Computed values

r²SCAN predicts that ZnIn2Ga9 in P4/mmm has a reflectivity for light of wavelength 450 nm of 87 %, a reflectivity for light of wavelength 550 nm of 86 %, a reflectivity for light of wavelength 633 nm of 86 % and a reflectivity for light of wavelength 650 nm of 86 %.
r²SCAN predicts that LaMg8 in I4/mmm has a reflectivity for light of wavelength 450 nm of 72 %, a reflectivity for light of wavelength 550 nm of 79 %, a reflectivity for light of wavelength 633 nm of 76 % and a reflectivity for light of wavelength 650 nm of 76 %.
r²SCAN predicts that Pd3PtSe4 in P4_2/m has a reflectivity for light of wavelength 450 nm of 36 %, a reflectivity for light of wavelength 550 nm of 42 %, a reflectivity for light of wavelength 633 nm of 49 % and a reflectivity for light of wavelength 650 nm of 49 %.
r²SCAN gives Hf2Cu2Ga in P4/mbm a reflectivity for light of wavelength 450 nm of 53 %, a reflectivity for light of wavelength 550 nm of 54 %, a reflectivity for light of wavelength 633 nm of 55 % and a reflectivity for light of wavelength 650 nm of 55 %.
r²SCAN predicts that BaIn4Sn3 in P4/mmm has a reflectivity for light of wavelength 450 nm of 67 %, a reflectivity for light of wavelength 550 nm of 65 %, a reflectivity for light of wavelength 633 nm of 61 % and a reflectivity for light of wavelength 650 nm of 61 %.
r²SCAN predicts that TiPt6Cu5 in Cmmm has a reflectivity for light of wavelength 450 nm of 61 %, a reflectivity for light of wavelength 550 nm of 62 %, a reflectivity for light of wavelength 633 nm of 60 % and a reflectivity for light of wavelength 650 nm of 60 %.
r²SCAN predicts that Ba2In3Sn in Cm has a reflectivity for light of wavelength 450 nm of 56 %, a reflectivity for light of wavelength 550 nm of 53 %, a reflectivity for light of wavelength 633 nm of 51 % and a reflectivity for light of wavelength 650 nm of 51 %.
r²SCAN predicts that LaTi2Ir2 in I4/mmm has a reflectivity for light of wavelength 450 nm of 38 %, a reflectivity for light of wavelength 550 nm of 49 %, a reflectivity for light of wavelength 633 nm of 53 % and a reflectivity for light of wavelength 650 nm of 54 %.
r²SCAN predicts that Au4SiBi in Cmcm has a reflectivity for light of wavelength 450 nm of 61 %, a reflectivity for light of wavelength 550 nm of 64 %, a reflectivity for light of wavelength 633 nm of 64 % and a reflectivity for light of wavelength 650 nm of 65 %.
r²SCAN predicts that Sc2Pt4InGe in Amm2 has a reflectivity for light of wavelength 450 nm of 44 %, a reflectivity for light of wavelength 550 nm of 48 %, a reflectivity for light of wavelength 633 nm of 51 % and a reflectivity for light of wavelength 650 nm of 52 %.
r²SCAN gives TaFeRhPt in Pmmm a reflectivity for light of wavelength 450 nm of 62 %, a reflectivity for light of wavelength 550 nm of 62 %, a reflectivity for light of wavelength 633 nm of 60 % and a reflectivity for light of wavelength 650 nm of 60 %.
r2SCAN+rVV10 gives AgSb2Te3 in Immm a reflectivity for light of wavelength 450 nm of 78 %, a reflectivity for light of wavelength 550 nm of 79 %, a reflectivity for light of wavelength 633 nm of 78 % and a reflectivity for light of wavelength 650 nm of 77 %.